Computed values

The model's 20 In atoms bonded to four As in the In0.5Ga0.5As in a stack of Al2O3/cation-terminated In0.5Ga0.5As(001) was studied in PBEsol on HSE06 geometries (remark: atoms' shifts narrowly missed their lab check; one small model of the interface; the alloy is an ordered stand-in), where its mean initial-state In 3d binding energy shift relative to the average in the In0.5Ga0.5As interior equals 0.00 eV, its lowest initial-state contribution to the indium 3d chemical shift from the mean peak position inside the In0.5Ga0.5As equals -0.11 eV and its highest initial-state In 3d binding-energy shift ΔE_B, measured from the mean peak position inside the In0.5Ga0.5As equals 0.06 eV.